Computed values

- CsSbO2 (C2/c): r²SCAN Eb (hydrogenic donor) 288.9 meV, hydrogenic donor radius 3.29 Å, static permittivity εs in the screened Coulomb potential of a point charge 8.8
- Ba4SrSn5O15 (P4/mmm): r²SCAN Eb (hydrogenic donor) 7.1 meV, hydrogenic donor radius 45.9 Å, static permittivity εs in the screened Coulomb potential of a point charge 22.3